PbPt₂La₂ (P4/mbm, No. 127) | r2SCAN | density: 11.50 g/cm³ | energy above competing phases: -36 meV/atom | cohesive energy: 5.56 eV/atom | states at Fermi level: 0.46 per eV per atom